First-principles data

compound	symmetry	functional	result
triclinic C₁₅H₁₉ClN₂OS	P1̄	r2SCAN+rVV10	Bader partial charge averaged over C sites 0.20 e; Bader partial charge averaged over H sites 0.06 e; Bader partial charge averaged over O sites -1.21 e; Bader partial charge averaged over N sites -1.27 e; Bader partial charge averaged over S sites -0.07 e; Bader partial charge averaged over Cl sites -0.25 e
monoclinic VAsO₄	P2₁/c	r²SCAN	Bader partial charge averaged over V sites 1.99 e; Bader partial charge averaged over As sites 2.86 e; Bader partial charge averaged over O sites -1.21 e
C12H32Br2CoO10	P-1	r2SCAN+rVV10	Bader partial charge averaged over Co sites 1.37 e; Bader partial charge averaged over H sites 0.19 e; Bader partial charge averaged over C sites 0.47 e; Bader partial charge averaged over O sites -1.18 e; Bader partial charge averaged over Br sites -0.71 e
tetragonal Hf₂NbZn	P4/mmm	r²SCAN	Bader partial charge averaged over Hf sites 0.75 e; Bader partial charge averaged over Nb sites -0.41 e; Bader partial charge averaged over Zn sites -1.10 e